First-principles data

compound	symmetry	case	theory	remark	result
Ti3MoIr	Cmcm	(001) surface, 4.4 Å film	GGA-PBEsol	-	workfunction 4.4 eV
LaCoNiAs$_{2}$	Cmme	Ga substitutional on As (4-fold site), site fraction 1/12	HSE12s	-	mean density of states in a window of roughly ±0.4 eV centred on E$_{F}$ 0.379 states/eV per atom
Pb$_{2}$Sn$_{2}$SeTe$_{3}$	P1	Sb substitutional on Se, site fraction 1/4	r²SCAN	doubtful: it includes the strain energy of another functional's geometry	substitutional energy 1.3 eV
CdHgZn$_{2}$Te$_{4}$	Amm2	neutral Cd vacancy defect, 32-atom cell, μ$_{i}$ = μ$_{i}$(pure element)	PET-OMat-S (machine-learned potential)	-	ΔE$_{f}$ 2.0 eV